Crystal & Space group & System & Functional & Result \\
\hline
1T-hafnium disulfide & - & 2D sheet, 1 layer & optB86b-vdW & EA 5.27 eV \\
AuCu3-type ScIn$_3$ & - & (111)-oriented surface, 10.3 Å film & revPBE & DOS within ~0.2 eV of E$_F$ 0.541 states/eV per atom \\
In$_3$NAs$_2$ & P3m1 & - & PBEsol & ΔH$_f$ 0.06 eV/atom \\
MgB$_2$TiO$_6$ & R$\bar{3}$ & neutral magnesium antisite on the titanium site (MgTi), 40-atom cell & PBEsol & total spin magnetic moment of the cell 2 μB; largest single-site spin moment (m$_{max}$) 0.117 μB \\